Pd2Au4In3, (001) film, about 8 Å thick (on the ordered crystal's own axes), with Ag for the outermost In by PBEsol -> work function Φ 4.79 eV
CaSnTeO6 [P312] by MACE-MPA-0+D3(BJ) (machine-learned potential) -> average volume per atom 13.6 Å^3/atom
Pb2Cl5F [I4mm] by PET-MAD-S 1.6 (machine-learned potential) -> formation energy per atom -1.18 eV atom⁻¹
indium gallium aluminum antimonide (In3GaAl2Sb6) [P2], neutral vacant In site (Va(In)) (site 1 of 2), 24-atom cell by r2SCAN -> average outward displacement of the defect's nearest neighbors -0.247 Å, largest displacement magnitude among host-lattice atoms 0.366 Å
HfZn3Al3 [R-3m] by SevenNet-0 (machine-learned potential) -> bulk elastic modulus 79 GPa
intermetallic ZrTa2Al4 [I4/mmm], neutral Zr antisite on the Al site (Zr(Al)), 28-atom cell, from the pure elements by r2SCAN+SOC -> defect formation enthalpy ΔH_f 1.95 eV
GeSe2 [P3121] by HSE06 -> formation energy per atom -0.22 eV atom⁻¹; vs expt.: GeSe2 (phase not stated): formation enthalpy = -93.2 kJ/mol (298.15 K)
intermetallic TiNb2Ru3(110) slab [P4/mmm], 4.3 Å film by HSE06 -> calculated bandgap 0.00 eV